Simulation summary

Compound  Space group  System  Functional  Result
tetragonal ScNaSbBr  P4/mmm, No. 123  NSP calculation  r2SCAN meta-GGA  shear modulus G 24 GPa; elastic modulus 60 GPa
cubic InRh2Lu  Fm-3m, No. 225  -  r2SCAN meta-GGA  shear modulus G 72 GPa; elastic modulus 188 GPa
orthorhombic PdNaKTe2  Imm2, No. 44  -  r2SCAN meta-GGA  formation energy from the elements -0.86 eV/atom
NiPdS2  P-4m2  -  r2SCAN meta-GGA  cell volume per atom 17.2 Å³ per atom